At the SCAN+rVV10 level, α-NiS (space group P63/mmc) shows a formation energy of -0.40 eV per atom. Experiment gives it a formation enthalpy of -92.8 kJ/mol (NiAs type, 298 K).

According to PBEsol, Ti3NbAl4 (space group C2/m) has a lowest optical phonon at the zone centre (negative if imaginary) of 142.1 cm⁻¹, an electron-phonon coupling constant λ of 0.433 and an electrons' mean free path at 300 K of 5.230 nm.